DFT results

LaRhSi3 (I4mm), (100) surface, 8.5 Å film
functional: DFT-PBE
vacuum work function: 3.96 eV

η2-AlCu (C2/m), (100) surface, 15.9 Å film
functional: WC
vacuum work function: 3.87 eV

lutetium bismuthide, film with its surfaces parallel to the (001) planes, approximately 12 Å thick, with As on the outermost Bi sites
functional: DFT-PBEsol
vacuum work function: 3.72 eV

(112̄0)-oriented N₂WZr surface (P6̄m2), 3.6 Å thick
functional: DFT-PBEsol
vacuum work function: 3.11 eV

Li (Fm-3m), (001) surface, 6.5 Å film
functional: revPBE
vacuum work function: 3.09 eV
experimental value: Li (bcc, Im-3m): work function 2.9 eV (polycrystal, field emission)

(101)-oriented CoNiSi₄ surface (P4/mmm), 6.2 Å thick
functional: DFT (LDA)
vacuum work function: 5.08 eV

(110)-oriented alpha′-CoFe surface, 6.0 Å thick
functional: DFT-PBEsol
vacuum work function: 5.01 eV

(100)-oriented AlCoRu surface (I4mm), 7.1 Å thick
functional: DFT-PBEsol
vacuum work function: 4.39 eV

(101̄0)-oriented dihafnium sulfide surface (P6₃/mmc), 5.9 Å thick
functional: vdW-DF-cx
vacuum work function: 3.59 eV

(100)-oriented B₃Ir₂ surface (C2/m), 15.7 Å thick
functional: DFT-r2SCAN
vacuum work function: 5.37 eV

(100)-oriented rutile vanadium dioxide surface (P4₂/mnm), 4.5 Å thick
functional: DFT-r2SCAN
vacuum work function: 5.37 eV
experimental value: VO2 (P21/c): work function 4.81 eV

Pt₃Ti, film with its surfaces parallel to the (111) planes, approximately 9 Å thick, with Pd on the outermost Pt sites
functional: vdW-DF-cx
vacuum work function: 4.98 eV

(0001)-oriented LiZn₃ surface (P6₃/mmc), 6.6 Å thick
functional: DFT (LDA)
vacuum work function: 4.20 eV

titanium carbide, film with its surfaces parallel to the (001) planes, approximately 11 Å thick, with Nb on the outermost Ti sites
functional: DFT-PBEsol
vacuum work function: 3.58 eV

(112̄0)-oriented MoRu surface (P6̄m2), 12.3 Å thick
functional: revPBE
vacuum work function: 4.12 eV

(110)-oriented tantalum surface (Im3̄m), 13.9 Å thick
functional: DFT (LDA)
vacuum work function: 4.96 eV
experimental value: work function 4.8 eV (bcc, single crystal, (110) face, thermionic emission)